| Formula | Functional | Interface energy E_int [J/m²] |
|---|---|---|
| interface between IrGe and 4H-SiC(0001̄) | r2SCAN | 1.25 |
| interface between lanthanum monosulfide and 4H-SiC(0001̄) | r2SCAN | 2.08 |